Computed values

At the GGA-PBEsol level, Hf2TiN2 [C2/m] shows an electronic density of states near the Fermi level (within about 0.4 eV) of 0.447 states/eV per atom. At the HSE level, a Cd-for-Ga substitution in LaYPd5Ga2 [P4/mmm] (1-in-8 replacement) shows an electronic density of states near the Fermi level (within about 0.4 eV) of 0.410 states/eV per atom. According to mBEEF, the (010) surface of Nb5Cr [Cmmm] (13.4 Å film) has an E_vac − EF of 4.5 eV. At the HSE level, an ultrathin sheet of InGa3Se3S (remark: doubtful) shows an EA of 3.8 eV. At the HSE level, a neutral H interstitial in Pt3Cu2Al10 [I4/mmm] (supercell of 30 atoms) shows an electronic density of states near the Fermi level (within about 0.4 eV) of 0.288 states/eV per atom. At the GGA-PBEsol level, barium zinc oxysulfide [Cmc2_1] shows a mass per unit volume of 4.962 g/cm³, an average distance from each atom to its closest neighbor of 2.179 Å and an average nearest-neighbor distance for zinc atoms of 1.887 Å. At the HSE level, NbRhAl2 [Cmmm] shows a calculated band gap of 0.0 eV. According to r²SCAN, an ultrathin sheet of Cr2PdTe6 has an E_vac − EF of 5.3 eV. According to HSE, Sr4Cu15AgAs8 [Cm] has an electronic density of states near the Fermi level (within about 0.4 eV) of 0.149 states/eV per atom. According to mBEEF, samarium oxysulfide [P-3m1] has an electronic density of states near the Fermi level (within about 0.2 eV) of 0.670 states/eV per atom, a spin polarization ratio near the Fermi energy of 100 % and a maximum site-projected spin moment of 5.027 Bohr magnetons. At the WC level, the Pd3Te (110) surface [I-4] (14.4 Å thick film) (remark: doubtful: it includes the strain energy of another functional's geometry) shows a surface energy γ of 0.8 J m⁻². According to r2SCAN+rVV10, Mn2FeGe3 [Cmmm] has an electronic density of states near the Fermi level (within about 0.4 eV) of 0.427 states/eV per atom, a spin polarization ratio near the Fermi energy of -6.76 % and a maximum site-projected spin moment of 2.469 Bohr magnetons. According to DFT-LDA, a sheet of CdI2-type CaI2 [P-3m1] (2 layers) has an ionization potential of 6.9 eV. According to r2SCAN+SOC, the (100) surface of TaW4Mo4 [I4/mmm] (9.5 Å film) (remark: doubtful: it includes the strain energy of another functional's geometry) has a surface energy γ of 3.9 J m⁻². According to TASK, LaBS3 [P2_1/m] has a mh* (harmonic average over directions) of 0.595 m₀. According to OFR2, a Br-for-Te substitution (site 3 of 3) in Zr5Te6 [P-3m1] (1-in-18 replacement) has an electronic density of states near the Fermi level (within about 0.4 eV) of 0.603 states/eV per atom. According to r²SCAN, neutral Nb on the Al site (site 1 of 6) in Ta2NbNi3Al6 [Cm] (supercell of 36 atoms) has an electronic density of states near the Fermi level (within about 0.4 eV) of 0.585 states/eV per atom. According to GGA-PBEsol, a neutral vacancy on the O sublattice in uranium oxide telluride [P4/nmm] (supercell of 24 atoms) has an electronic density of states near the Fermi level (within about 0.4 eV) of 1.791 states/eV per atom, a spin polarization ratio near the Fermi energy of 90.12 %, a total spin magnetic moment of the cell of 17.82 Bohr magnetons and a maximum site-projected spin moment of 1.726 Bohr magnetons. According to HSE, N substituting for O (next to 3 Ca and 3 Cd) in Ca2CdO3 [P-3m1] (1 in 12) has a calculated largest gap near EF of 2.429 eV, a calculated electronic gap between occupied and empty levels of 0.000 eV, a total spin magnetic moment of the cell of 1 Bohr magnetons and a maximum site-projected spin moment of 0.534 Bohr magnetons. According to MACE-MPA-0 (machine-learned potential), plumboselite (Pb3SeO5) [Cmc2_1] (remark: doubtful: it includes the strain energy of another functional's geometry) has a formation energy from the elements of -1.2 eV/atom. At the GGA-PBEsol level, a P-for-Ge substitution in GeCu2O4 [Fddd] (1-in-4 replacement) (remark: not the ground state) shows an electronic density of states near the Fermi level (within about 0.4 eV) of 0.270 states/eV per atom, a spin polarization ratio near the Fermi energy of -35.84 %, a total spin magnetic moment of the cell of 6.843 Bohr magnetons and a maximum site-projected spin moment of 0.557 Bohr magnetons. At the GGA-PBEsol level, Y4AgIn [P4/mmm] shows an incompressibility of 56 GPa. According to GGA-PBEsol, the (110) surface of TiTaMo2 [P4mm] (4.4 Å film) has a surface energy γ of 2.7 J m⁻². At the vdW-DF3-opt2 level, the niobium diphosphide (010) surface [C2/m] (4.9 Å thick film) shows an E_vac − EF of 4.6 eV.